{"compound": "gas-phase dissociative ionization e⁻ + GaMe3(PMe3) → GaMe3⁺ + PMe3 + 2 e⁻", "method": "r²SCAN-D4//ωB97X-D3(BJ)", "remark": "not checked against measurements", "thermochemical threshold energy at 0 K [eV]": 9.17}